When a pair made of fluorine at the oxygen position and fluorine at the oxygen position in baddeleyite-type hafnium(IV) oxide (charge -1, spin 1/2, on the O site with 3 Hf at a mean 2.08 Å and the O site with 3 Hf at a mean 2.08 Å, about C1 symmetry, nucleus: F with 3 Hf at 2.23 to 2.33 Å, 1 F at 2.28 Å and 2 O at 2.53 to 2.54 Å, part of the defect, 2.23 Å from the atom with the most spin) is calculated with PBEsol on HSE06 geometries (remark: in a test radical the isotropic part was over 25% off the all-electron value), the isotropic part of the fluorine-19 hyperfine coupling is 11.9 MHz and the ¹⁹F dipolar hyperfine coupling T (A∥ = A_iso + 2T) is 13.7 MHz.
When a pair made of fluorine at the oxygen position and carbon at the silicon position in low quartz (silicon(IV) oxide) (charge 0, spin 1/2, about C1 symmetry, nucleus: F with 1 Si at 1.58 Å, part of the defect, 2.85 Å from the atom with the most spin) is calculated with r2SCAN on HSE06 geometries (remark: in a test radical the isotropic part was over 25% off the all-electron value), the isotropic part of the fluorine-19 hyperfine coupling is 24.8 MHz and the ¹⁹F dipolar hyperfine coupling T (A∥ = A_iso + 2T) is 2.21 MHz.
We ran DD-PBE0 on HSE06 geometries on a pair made of fluorine at an interstitial site and gold on a lattice site in elemental silicon-I (charge +1, spin 1/2, about Cs symmetry, nucleus: F with 1 Si at 1.62 Å, part of the defect, 3.19 Å from the atom with the most spin) (remark: rough, as it's sensitive to the k-mesh) and found that its isotropic part of the fluorine-19 hyperfine coupling is -6.01 MHz and its ¹⁹F dipolar hyperfine coupling T (A∥ = A_iso + 2T) is 4.41 MHz.